formula, case, functional, remark, result
OH-terminated amorphous Al₂O₃ (7.2 OH nm⁻²), "reaction [CH3O3S]* + Mo(CO)6 → [CH3O3S]Mo(CO)5* + CO at a full inhibitor layer of methanesulfonic acid (bound by MeSO3H + OH* → CH3SO3* + H2O; 3.6 per nm²), cell footprint 1.11 nm², gas pressure set to 10 Pa", transition-state theory on HSE06-D3(BJ)//r2SCAN+rVV10, not checked against measurements; one patch of a glass that a learned potential made; the slab has a lower form; with estimated vibrations, activation energy for reaction out of the adsorbed state from the Arrhenius equation at 250 °C 1.42 eV; base-10 logarithm of the unimolecular rate constant from the adsorbed state in s⁻¹ at 250 °C -0.2; base-10 logarithm of the reverse rate coefficient in s⁻¹ at 250 °C 7.9; E_A (Arrhenius) for volatile product desorption at 250 °C 0.20 eV; base-10 logarithm of the product desorption rate constant in s⁻¹ at 250 °C 12.5; lg of the reactive collision probability at the surface at 250 °C -12.4
"amorphous SiO₂ with a methylated surface, used as a model of SiOCH, having 2.8 Si-CH₃ and 1.4 OH per square nanometer", "reaction O-H* + WF6 → O-WF5* + HF, cell footprint 1.45 nm², gas pressure set to 10 Pa", transition-state theory on HSE06-D3(BJ)//r2SCAN+rVV10, r2SCAN+rVV10 missed its lab check on sticking probabilities; one patch of a glass that a learned potential made; the slab may have a lower form, activation energy for reaction out of the adsorbed state from the Arrhenius equation at 250 °C 0.92 eV; base-10 logarithm of the unimolecular rate constant from the adsorbed state in s⁻¹ at 250 °C 2.3; base-10 logarithm of the reverse rate coefficient in s⁻¹ at 250 °C 2.9; lg of the reactive collision probability at the surface at 250 °C -8.8
bare W(110), "reaction Ta(NMe2)5 → Ta(NMe2)4* + NMe2* (Ta(NMe2)5 = pentakis(dimethylamido)tantalum) at a full inhibitor layer of acetylacetone (enol) (bound by Hacac → C5H7O2* + ½ H2; 2.7 per nm²), less one molecule per cell,, 1.48 nm² cell, gas at 10 Pa", transition-state theory on optB88-vdW//r2SCAN+rVV10, not checked against measurements; with estimated vibrations, "activation energy for reaction out of the adsorbed state from the Arrhenius equation at 250 °C 1.35 eV; base-10 logarithm of the unimolecular rate constant from the adsorbed state in s⁻¹ at 250 °C -3.4; log10(r_fwd / s⁻¹) per site at 250 °C, reverse reaction neglected -8.6"
bare TiN(100), "reaction RuCp2 → C10H9Ru* + H* (by C-H scission, with the H going to the surface's N; RuCp2 = bis(cyclopentadienyl)ruthenium) at a full inhibitor layer of butanal (bound by butanal → C4H7O* + ½ H2; 5.6 per nm²), 1.78 nm² cell, gas at 10 Pa", transition-state theory on rev-vdW-DF2//r2SCAN+rVV10, "not checked against measurements; a spectator ligand has slipped on or left its metal; an unconfirmed saddle; its electronic state is in doubt; the inhibitors move aside, over an unknown barrier; with estimated vibrations", "activation energy for reaction out of the adsorbed state from the Arrhenius equation at 250 °C 3.46 eV; base-10 logarithm of the unimolecular rate constant from the adsorbed state in s⁻¹ at 250 °C -20.6; log10(r_fwd / s⁻¹) per site at 250 °C, reverse reaction neglected -29.0"
amorphous Si₃N₄ surface with 4.3 NH₂ nm⁻² and 4.3 NH nm⁻², "reaction Ru(dmbd)(CO)3 → Ru(dmbd)(CO)2* + CO (Ru(dmbd)(CO)3 = tricarbonyl(2,3-dimethylbutadiene)ruthenium), cell footprint 1.16 nm², gas pressure set to 10 Pa", transition-state theory on ωB97M-V//r2SCAN+rVV10, r2SCAN+rVV10 missed its lab check on sticking probabilities; its edge-sharing tetrahedra may be unusually reactive; one patch of a glass that a learned potential made; the slab has a lower form, activation energy for reaction out of the adsorbed state from the Arrhenius equation at 250 °C 2.05 eV; base-10 logarithm of the unimolecular rate constant from the adsorbed state in s⁻¹ at 250 °C -6.1; base-10 logarithm of the reverse rate coefficient in s⁻¹ at 250 °C -0.9; lg of the reactive collision probability at the surface at 250 °C -17.0
amorphous HfO₂ substrate with 6.7 OH sites per square nanometer bearing the surface-bound MoCl₄ and Cl fragments of a dissociated MoCl₅ molecule, "reaction MoCl4* + H2 → MoHCl3* + HCl, cell footprint 1.19 nm², gas pressure set to 10 Pa", transition-state theory on ωB97M-V//r2SCAN+rVV10, not checked against measurements; one patch of a glass that a learned potential made, activation energy for reaction out of the adsorbed state from the Arrhenius equation at 250 °C 1.29 eV; base-10 logarithm of the unimolecular rate constant from the adsorbed state in s⁻¹ at 250 °C -1.8; base-10 logarithm of the reverse rate coefficient in s⁻¹ at 250 °C 9.0; E_A (Arrhenius) for volatile product desorption at 250 °C 0.29 eV; base-10 logarithm of the product desorption rate constant in s⁻¹ at 250 °C 12.3; lg of the reactive collision probability at the surface at 250 °C -15.1
bare ruthenium(0001), "reaction Ru(EtCp)2 → C14H17Ru* + H* (by C-H scission; Ru(EtCp)2 = bis(ethylcyclopentadienyl)ruthenium) at a full inhibitor layer of pyridine (bound by pyridine → pyridine*; 2.5 per nm²), cell footprint 1.57 nm², gas pressure set to 10 Pa", transition-state theory on rev-vdW-DF2//r2SCAN+rVV10, "not checked against measurements; other bonds change too; the inhibitors move aside, over an unknown barrier; with estimated vibrations", activation energy for reaction out of the adsorbed state from the Arrhenius equation at 250 °C 0.93 eV; base-10 logarithm of the unimolecular rate constant from the adsorbed state in s⁻¹ at 250 °C 3.9; base-10 logarithm of the reverse rate coefficient in s⁻¹ at 250 °C 7.1; lg of the reactive collision probability at the surface at 250 °C -7.8
"Si(100)-(2×1), with one H on each dimer atom", "reaction Si-H* + TiBr4 → Si-Br* + TiHBr3, 1.18 nm² cell, gas at 10 Pa", transition-state theory on r2SCAN+rVV10, this method missed its lab check on sticking probabilities, activation energy for reaction out of the adsorbed state from the Arrhenius equation at 250 °C 1.02 eV; log10 of the prefactor of the reaction from the adsorbed state in s⁻¹ at 250 °C 12.1; base-10 logarithm of the unimolecular rate constant from the adsorbed state in s⁻¹ at 250 °C 2.2; base-10 logarithm of the reverse rate coefficient in s⁻¹ at 250 °C 11.1; lg of the reactive collision probability at the surface at 250 °C -11.8
"W native oxide, modeled as a-WO₃ with 4.1 OH/nm²", "reaction O-H* + MoCl5 → O-MoCl4* + HCl at a full inhibitor layer of bis(dimethylamino)dimethylsilane (bound by SiMe2(NMe2)2 + 2 H* → SiC4H13N* + C2H7N; 2.0 per nm²), less one molecule per cell,, cell footprint 1.46 nm², gas pressure set to 10 Pa", transition-state theory on r2SCAN+rVV10, "not checked against measurements; a structure isn't fully relaxed; from a constrained structure, not a true saddle; one patch of a glass that a learned potential made; with estimated vibrations", activation energy for reaction out of the adsorbed state from the Arrhenius equation at 400 °C 0.45 eV; log10 of the prefactor of the reaction from the adsorbed state in s⁻¹ at 400 °C 13.2; base-10 logarithm of the unimolecular rate constant from the adsorbed state in s⁻¹ at 400 °C 9.8; lg of the reactive collision probability at the surface at 400 °C 0.0
bare copper(111), "reaction Ru(EtCp)2 → C14H17Ru* + H* (by C-H scission; Ru(EtCp)2 = bis(ethylcyclopentadienyl)ruthenium) at a full inhibitor layer of aniline (bound by aniline → C6H6N* + ½ H2; 5.4 per nm²), less one molecule per cell,, cell footprint 1.48 nm², gas pressure set to 10 Pa", transition-state theory on optB88-vdW//r2SCAN+rVV10, not checked against measurements; with estimated vibrations, activation energy for reaction out of the adsorbed state from the Arrhenius equation at 250 °C 2.29 eV; base-10 logarithm of the unimolecular rate constant from the adsorbed state in s⁻¹ at 250 °C -8.2; base-10 logarithm of the reverse rate coefficient in s⁻¹ at 250 °C 9.7; lg of the reactive collision probability at the surface at 250 °C -18.9
bare cobalt(0001), "reaction TiCl4 → TiCl3* + Cl*, cell footprint 0.84 nm², gas pressure set to 10 Pa", transition-state theory on rev-vdW-DF2//r2SCAN+rVV10, this method missed its lab check on sticking probabilities, "activation energy for reaction out of the adsorbed state from the Arrhenius equation at 250 °C 0.23 eV; base-10 logarithm of the unimolecular rate constant from the adsorbed state in s⁻¹ at 250 °C 10.7; base-10 logarithm of the reverse rate coefficient in s⁻¹ at 250 °C 10.3; log10(r_fwd / s⁻¹) per site at 250 °C, reverse reaction neglected 4.2"
"amorphous Si₂N₂O with surface coverages of 1.7 nm⁻² for NH₂, 3.4 nm⁻² for OH and 3.4 nm⁻² for NH", "reaction N-H* + MoCl5 → N-MoCl4* + HCl at a full inhibitor layer of (dimethylamino)trimethylsilane (bound by SiMe3(NMe2) + H* → SiC3H9* + C2H7N; 2.5 per nm²), cell footprint 1.18 nm², gas pressure set to 10 Pa", transition-state theory on HSE06-D3(BJ)//r2SCAN+rVV10, not checked against measurements; its edge-sharing tetrahedra may be unusually reactive; its electronic state is in doubt; one patch of a glass that a learned potential made; the slab has a lower form; with estimated vibrations, activation energy for reaction out of the adsorbed state from the Arrhenius equation at 400 °C 0.29 eV; base-10 logarithm of the unimolecular rate constant from the adsorbed state in s⁻¹ at 400 °C 7.4